Simulation summary

Crystal, System, Method, Remark, Stable charge with the Fermi level at the VBM of Al0.25Ga0.75N [e], Stable charge with the Fermi level at the CBM of Al0.25Ga0.75N [e]
"near-interface Ga dangling bond (three N neighbours) with an extra O, SiO2 on polar-face Al0.25Ga0.75N", "0.6 Å deep in Al0.25Ga0.75N, measured from interface 1, its cation face (0001) adjoining SiO2", DFT (r2SCAN), one site in one model; shallow levels aren't counted; a lower structure may be missing; the passivant also bonds to other atoms; the passivant doesn't stay bonded at the defect; the defect moves or rebonds away from this site, 1, -1